Computed values

- Rb2ScInO4 (space group Pm): r2SCAN formation energy -2.29 eV per atom